DFT results

According to harmonic transition-state theory on RPBE//rev-vdW-DF2, the bimolecular surface step from Al(N(CH3)2)3* + Ta(CH3)3Cl2* to Al(N(CH3)2)3Cl* + Ta(CH3)3Cl* on Al3Ta(110) terminated by Al atoms has a log₁₀(k_−1/s⁻¹), reverse step, per site with θ = 1 for each reacting adsorbate, T = 300 °C of -4.6.

At the DFT (r2SCAN) level, Cu replacing Hf in hafnon (HfSiO4) (ground-state configuration in each charge state) (remark: the supercell may bias an open shell's anisotropy; not checked against measurements) shows a biaxial strain coefficient of the formation energy ((001) plane, tensile strain positive) in charge state -1, Fermi energy at the valence-band maximum of 126 meV/%, a rate of change of the formation energy with uniaxial-stress tensile strain along [100], q = -1, Fermi energy at the valence band edge, lowest value over orientations of 55 meV/% and a max ∂E_form/∂ε for [100] uniaxial stress, tension positive, maximum taken over orientations, charge state q = -1, ε_F = VBM of 65 meV/%.

According to binary-encounter-Bethe (BEB) theory on Hartree-Fock orbitals with an ωB97M-V threshold, gaseous Zn(OEt)2 (name: diethoxozinc) (remark: not checked against measurements) has a 70 eV total electron ionisation (EI) cross-section of 15.6 Å², a 100 eV total electron ionisation (EI) cross-section of 15.7 Å², a 200 eV total electron ionisation (EI) cross-section of 13.3 Å², a 500 eV total electron ionisation (EI) cross-section of 8.36 Å² and a 1000 eV total electron ionisation (EI) cross-section of 5.25 Å².

At the detailed balance with unit sticking on r2SCAN+rVV10//rev-vdW-DF2 level, the SiF(CH3)3/Ir(111) adsorption system (remark: the same calculation in rev-vdW-DF2 missed its lab check on binding energies) shows a log10 k_des (s⁻¹) at 200 °C of 9.8, a log10 k_des (s⁻¹) at 300 °C of 10.6 and a log10 k_des (s⁻¹) at 400 °C of 11.2.

At the r2SCAN+rVV10 level, the reaction Si-O + HCl → Si-Cl + H-O of one molecule with one Si-O bond in organosilicate glass (SiCOH) with 25% of the bridging O atoms replaced by CH2 (Si32C16O48H32 supercell) (at one 1.63 Å bond selected for a low product energy, attacked Si coordinated by 3 O and 1 C, leaving O by 2 Si, Si–O–Si angle 148°) (remark: this method missed its lab check on reaction energies; the glass is a bond-switching model) shows a ΔG_rxn (25 °C, each gas at 1 bar) of 0.65 eV, a ΔG_rxn (400 °C, each gas at 1 bar) of 1.22 eV and a ΔG_rxn (900 °C, each gas at 1 bar) of 1.95 eV.

According to ωB97M-V//ωB97X-D3(BJ), the gas-phase dissociation ZrCpBr3⁻ → ZrCpBr2 + Br⁻ (remark: not checked against measurements) has an E_diss at 0 K of 2.13 eV.

According to PBE0-D3(BJ)/SMD//B3LYP-D4, the aqueous cleavage of the Si-N bond of Si(NH2)2(OH)-N(SiH3)2 (a cluster model of silicon nitride) by H3PO4 (3 further explicit waters, etchant at 1 mol/L, associative path) (remark: this method missed its lab check; the change with temperature is unreliable; probably overstates the barrier, as another protonated group would leave first; ωB97M-V's Si-N barriers are far below those from measured etch rates) has a log10(k_Eyring/s⁻¹) per bond at 80 °C with 1 mol/L etchant of 5.6 and a log10(k_Eyring/s⁻¹) per bond at 160 °C with 1 mol/L etchant of 6.9.

According to HSE06 on r2SCAN geometries, an O atom (bonded to 1 Ga and 3 Zn; 2.49 Å from the defect) at an O vacancy holding two H (charge +2; as one H on metal and a hydroxyl; the missing O was bonded to 4 Zn; nearest metals Zn at 2.0 Å, Zn at 2.3 Å, Zn at 2.3 Å, Zn at 2.3 Å and Zn at 3.5 Å) in amorphous In-Ga-Zn-O (In:Ga:Zn = 1:1:4) (remark: such values missed their lab check; a learned potential made the glass) has a ¹⁷O quadrupole coupling constant (C_Q) of 2.95 MHz.

At the RPBE on r2SCAN geometries level, the midpoint of the slip by 1/6[11-2] on (111) in a random fcc Cu0.917Pt0.083 alloy (without segregation) (remark: not checked against measurements) shows a generalized stacking fault energy of 158 mJ/m².

According to HSE06 on r2SCAN+rVV10 geometries, a free-standing (001) slab of nonpolar orthorhombic (Pbcn) HfO2 with 5 cation layers (Miller indices referred to a 4.9 × 5.7 × 5.2 Å cell, clean surface) (remark: not checked against measurements) has a surface energy γ (mean of both faces) of 1.66 J/m^2, a total energy relative to the bulk m-phase (P21/c) of 643.3 meV per cation, an energy of the parent bulk crystal relative to the bulk monoclinic (P21/c) phase of 65.5 meV per cation and a magnitude of the vacuum-level step across the film of 0.00 eV.

At the ωB97X-D3(BJ) level, gaseous HfHCl3 (name: trichlorohydridohafnium) shows a Hf–H distance of 1.825 Å, a Hf(center)–Cl(ligand) distance of 2.317 Å, a ∠Cl–Hf–Cl of 113 ° and a chlorine–hafnium–hydrogen angle of 106 °.

At the PBE0-D3(BJ) level, the gas-phase reaction NiCl2(NHMe2) → NiCl2 + HNMe2 shows an initial-state Ni-N bond length for the ligand that is lost of 2.024 Å, a summed Wiberg-Mayer bond order to the departing ligand of 0.34, a relaxed bond stiffness (inverse compliance) of the bond being cleaved of 135 N/m, a total Bader charge of the departing ligand in the reactant complex of 0.18 e and an electronic dissociation energy to frozen fragments of 162 kJ mol⁻¹.

According to ωB97X-D3(BJ), the homogeneous gas-phase addition reaction Ir(acac)(1,5-COD) + H2 → IrH2(acac)(1,5-COD) (acac: acetylacetonate, cod: 1,5-cyclooctadiene) has a net charge on the Ir atom in reactant 1 by Hirshfeld partitioning of 0.20 e, a H–H distance of the second reactant's reacting bond of 0.76 Å and a Mayer bond order of the reacting H–H bond in the second reactant of 1.00.

According to r2SCAN+rVV10, a free-standing (-111) film of 6 cation layers cut from monoclinic (P21/c) Hf0.5Zr0.5O2 (Hf and Zr in alternate planes, bare, doped with 1 Ge for Hf per 44 Å² cell, dopants in the outermost cation layer) (remark: not checked against measurements; the k-mesh can miss a band edge) has an IP (surface near the dopants) of 6.62 eV, an ionization energy (IE) on the side opposite the dopants of 6.84 eV, a χ (dopant-side surface) of 2.73 eV, an EA (far face) of 2.95 eV and a calculated E_g (counting any surface states) of 3.89 eV.

According to DFT (r2SCAN), polar o-HfO2 with 6.25% of the cations replaced by La and 1.56% of the O sites left vacant as compensation ((001) film, -1% biaxial strain, one Hf30La2O63 SQS) (remark: not checked against measurements) has a mean strain-clamped static permittivity, electronic plus ionic of 21.8, an ε_zz^S (static, z along the film normal) of 23.2, a mean electronic dielectric constant of 4.69, a static dielectric constant for E ∥ a (long axis), clamped cell of 19.6, a static dielectric constant along b at fixed strain of 22.7 and a clamped static relative permittivity along the polar axis c of 23.2.

At the RPBE//r2SCAN+rVV10 level, the reaction HF(g) → F(surface) + 1/2 H2(g) on F adsorbed on clean Ru(0001), coverage 5.3 nm⁻² (lateral cell area of 0.76 nm²) (remark: r2SCAN+rVV10 missed its lab check) shows an average ΔE of reaction over the coverage range from zero to the present coverage of -0.01 eV.